DFT results

rhombohedral Ti₂PbN in R-3m by r²SCAN+SOC => density of electronic states g(E) within roughly 0.2 eV on either side of the Fermi level 0.549 states/eV per atom, average band velocity magnitude at E_F 4.532 10⁵ m/s
monoclinic MgZnTe₂ in Pm by DFT (PBEsol) => m_h* (harmonic average over directions) 0.333 m_0
orthorhombic In₃GaAl₂As₆ in C222 by r2SCAN meta-GGA => formation energy per atom -0.5 eV/atom
rhombohedral Y₅As in R-3m by HSE06 hybrid DFT => volume 32 Å3/atom